Calculations on trigonal BGaNP (P3m1, no. 156) with DFT-PBE yield a Voigt–Reuss–Hill shear modulus of 118.6 GPa, a modulus of elasticity (Hill average) of 283.3 GPa, an elastic stiffness coefficient c11 of 334.1 GPa, an elastic stiffness coefficient c12 of 69.26 GPa and an elastic stiffness coefficient c13 of 43.48 GPa.
With MACE-MPA-0 (machine-learned potential), we obtain for Ba2SbTaO6 (P4/mmm) a Voigt–Reuss–Hill shear modulus of 54.37 GPa, a modulus of elasticity (Hill average) of 140.2 GPa, an elastic stiffness coefficient c11 of 220.2 GPa, an elastic stiffness coefficient c12 of 62.06 GPa, an elastic stiffness coefficient c13 of 67.97 GPa and an elastic stiffness coefficient c33 of 167.3 GPa.